Calculated properties

Q: What does LAK give for ZrSc2Pt3Pd3In3 (Imm2) (remark: doubtful: it includes the strain energy of another functional's geometry)?
A: The energy of mixing from ScPtPdIn and ZrPtPdIn in the F-43m structure is -0.455 meV/atom.

Task: estimate the GAM result for orthorhombic In3Pd3Pt3ScZr2 (Imm2, No. 44) (remark: doubtful: the cell and its end members may not have kept one structure).
Answer: energy of mixing from ScPtPdIn and ZrPtPdIn in the F-43m structure 1.444 meV/atom